First-principles data

HSE06 predicts that Ba2AlSnAs (P21/m) has a calculated minimum vertical band gap of 0.814 eV. PBEsol gives InCuFe2S4 (No. 121) (biaxially strained by +1.5% in the (001) plane) a volume of 19 A^3/atom. r²SCAN-L predicts that TiPt (No. 166) has a density of electronic states g(E) within roughly 0.2 eV on either side of the Fermi level of 1.347 states/eV per atom, a Fermi velocity averaged over the Fermi surface of 3.184 10⁵ m/s and a ΔE (vs. Pmma phase) of 343.6 meV per atom. r²SCAN+D3(BJ)+SOC gives C5H7Cl2N5 (No. 62) an electron effective mass m* of 2.26 m₀. PBEsol+D3 gives Bi2Au2Sn (No. 156) a density of electronic states g(E) within roughly 0.2 eV on either side of the Fermi level of 0.575 states/eV per atom. r2SCAN predicts that yttrium oxytelluride (No. 139) has a lowest zone-center optical phonon frequency (negative if imaginary) of 66.36 cm⁻¹, an average electronic part of the relative permittivity of 6.297 and a static refractive index n(0) averaged over directions of 2.509. LDA predicts that bcc iron (uniaxially strained by -1.6% along [111]) has an orbital magnetic moment μL of the most magnetic species of 0.055 μB, an E_strain of 3.878 meV per atom and a longitudinal stress in uniaxial tension (+) or compression (−) of -7.039 GPa. PBEsol predicts that Zn6S5Te (No. 146) has a hole effective mass (harmonic mean over directions) of 0.411 m₀.